Computed values

| formula | symmetry | method | energy of mixing ΔE_mix (reference states: RbMgF₃ and NaMgF₃, both in space group Pm-3m) [meV per atom] |
|---|---|---|---|
| RbNaMg2F6 | P4/mmm | PBE | 6.489 |